Simulation summary

Task: estimate the r²SCAN result for AlAs2Ni7Sb2 (No. 139).
Answer: Fermi-level density of states 0.32 per eV per atom

Q: What does r²SCAN give for FeHf3Sc3Te2 (No. 38)?
A: The Fermi-level density of states is 0.71 per eV per atom.

Q: What does r²SCAN give for GaInSc2 (No. 123)?
A: The Fermi-level density of states is 0.60 per eV per atom.

Task: estimate the r²SCAN result for La5Mg (No. 189).
Answer: Fermi-level density of states 1.47 per eV per atom

Q: What does r²SCAN give for BiGaMg6 (No. 38)?
A: The Fermi-level density of states is 0.35 per eV per atom.

Q: What does r²SCAN give for RhSrZr (No. 129)?
A: The Fermi-level density of states is 1.07 per eV per atom.

Q: What does r²SCAN give for CuHoPb (No. 186)?
A: The Fermi-level density of states is 0.12 per eV per atom.

Q: What does r²SCAN give for Ga2IrMg6 (No. 189)?
A: The Fermi-level density of states is 0.26 per eV per atom.

Q: What does r²SCAN give for AlGe5Y5 (No. 63)?
A: The Fermi-level density of states is 0.45 per eV per atom.

Task: estimate the r²SCAN result for ScMgAu2Al2 (P-3m1).
Answer: Fermi-level density of states 0.37 per eV per atom

Q: What does r²SCAN give for BiGaO6Pt (No. 163)?
A: The Fermi-level density of states is 0.14 per eV per atom.

Q: What does r²SCAN give for Al2LaPd3 (No. 63)?
A: The Fermi-level density of states is 0.50 per eV per atom.

Q: What does r²SCAN give for PtCu9Au2 (P4/mmm)?
A: The Fermi-level density of states is 0.22 per eV per atom.

Task: estimate the r²SCAN result for Ag2AuZn3 (Fmmm).
Answer: Fermi-level density of states 0.22 per eV per atom

Task: estimate the r²SCAN result for CrRh6V3 (No. 11).
Answer: Fermi-level density of states 0.66 per eV per atom

Task: estimate the r²SCAN result for AlLa4Si (No. 160).
Answer: Fermi-level density of states 0.86 per eV per atom

Q: What does r²SCAN give for B6EuNi12 (No. 166)?
A: The Fermi-level density of states is 0.54 per eV per atom.

Q: What does r²SCAN give for Al5Au4Ca2 (No. 69)?
A: The Fermi-level density of states is 0.27 per eV per atom.

Q: What does r²SCAN give for Al4BaPd (No. 63)?
A: The Fermi-level density of states is 0.32 per eV per atom.

Task: estimate the r²SCAN result for As3SZr5 (No. 193).
Answer: Fermi-level density of states 0.49 per eV per atom

Task: estimate the r2SCAN+rVV10 result for Bi2La4PSb (No. 10).
Answer: Fermi-level density of states 0.087 per eV per atom

Task: estimate the r²SCAN result for CNSi2V4 (No. 164).
Answer: Fermi-level density of states 0.66 per eV per atom

Task: estimate the r²SCAN result for Ba2AgGa4Al3 (P-4m2).
Answer: Fermi-level density of states 0.35 per eV per atom

Q: What does r²SCAN give for AlB8NbTa2 (No. 191)?
A: The Fermi-level density of states is 0.24 per eV per atom.